DFT results

At the HSE06 on r2SCAN geometries level, a hydroxyl's O at interstitial H (charge +1) in amorphous In-Zn mixed oxide with a molar In-to-Zn ratio of 1:5 (remark: such values missed their lab check; a learned potential made the glass; some sites include a lasting rearrangement of the glass) shows a mean absolute nuclear quadrupole coupling constant C_Q of oxygen-17 across 27 sites of 4.88 MHz, a min abs(C_Q) of ¹⁷O over 27 sites of 2.86 MHz, a 27-site maximum of the magnitude of C_Q = eQV_zz/h for O-17 of 7.19 MHz, a ¹⁷O NQCC (C_Q) magnitude scatter (1σ, N = 27 sites) of 1.35 MHz, a site-averaged magnitude of C_Q for ¹⁷O coordinated to 1 In and 2 Zn (6 sites) of 4.53 MHz and a mean ¹⁷O abs(C_Q), 19 sites bonded to 3 Zn of 5.01 MHz.
At the r2SCAN level, a hydroxyl's O at interstitial H (charge +1) in amorphous Ga-Zn mixed oxide with a molar Ga-to-Zn ratio of 1:2 (remark: such values missed their lab check; a learned potential made the glass; most sites include a lasting rearrangement of the glass) shows a mean ¹⁷O abs(C_Q), 3 sites bonded to 2 Zn of 6.58 MHz and a mean ¹⁷O abs(C_Q), 9 sites bonded to 3 Zn of 5.40 MHz.